{"compound": "bare Cu(111)", "system": "ordered monolayer of the thiol C18H38S (R-SH → RS* + ½ H2, R = octadecyl), 3.64 molecules per nm², 1 per cell", "method": "rev-vdW-DF2", "remark": "this kind of calculation missed its lab check; without the metal adatoms that real thiolates bind; such tilts were far too large", "chain tilt angle from the surface normal [degrees]": 53}